Computed values

## NiAl (Pm-3m, No. 221), random substitution of aluminum by argon, 6.1 per 100 lattice sites, or 12% of the Al sites
r2SCAN on PBEsol geometries results
remark: the lattice partly rebuilt itself on relaxing; a cell changed shape, which a film might not allow
approx. Ni share of PDOS(E<sub>F</sub>): 91 %
approx. Al share of PDOS(E<sub>F</sub>): 8 %
approx. Ar share of PDOS(E<sub>F</sub>): 1 %

## Zr<sub>4</sub>Al<sub>3</sub> (P6/mmm, No. 191), antisite mixing between the sublattices, long-range order parameter 0.01, where 1 is ordered and 0 random
r2SCAN on PBEsol geometries results
remark: the lattice partly rebuilt itself on relaxing; a cell changed shape, which a film might not allow
approx. Zr share of PDOS(E<sub>F</sub>): 95 %
approx. Al share of PDOS(E<sub>F</sub>): 5 %

## ZrN (Fm-3m, No. 225), random substitution of nitrogen by sulfur, 12.0 per 100 lattice sites, or 24% of the N sites
r2SCAN on PBEsol geometries results
approx. Zr share of PDOS(E<sub>F</sub>): 85 %
approx. N share of PDOS(E<sub>F</sub>): 12 %
approx. S share of PDOS(E<sub>F</sub>): 3 %

## TiN (Fm-3m), randomly placed W atoms on Ti sites, 12.0 per 100 lattice sites, or 24% of the Ti sites
r2SCAN on PBEsol geometries results
approx. Ti share of PDOS(E<sub>F</sub>): 69 %
approx. N share of PDOS(E<sub>F</sub>): 11 %
approx. W share of PDOS(E<sub>F</sub>): 20 %